First-principles data

[r2SCAN] titanium trialuminide (I4/mmm), D0₂₂, (001)[110] shear, other stress components relaxed (remark: not checked against measurements; approximate; only a few wavevectors were tested): true stress at the first instability (by a soft phonon) = 16.4 GPa, engineering shear strain at the first instability = 20.5 %